Calculated properties

Within HSE06, a pair made of a La-on-Hf substitution and a Mg-on-Hf substitution in orthorhombic HfO₂ (Pca2₁, #29) (lowest formation energy configuration for each q) (remark: the supercell may bias an open shell's anisotropy; not checked against measurements) is found to have a slope of the defect formation energy versus biaxial strain in the (001) plane (tensile positive) for charge state 0 of -152 meV/% and a strain derivative of the defect formation energy under uniaxial tension along [100], charge state 0 of 59 meV/%.